Crystal  Space group  Case  Theory  Enthalpy difference with respect to the P41212 structure [meV/atom]
stishovite (silicon(IV) oxide)  P4_2/mnm  at 4 GPa  BKS (force field)  -226.9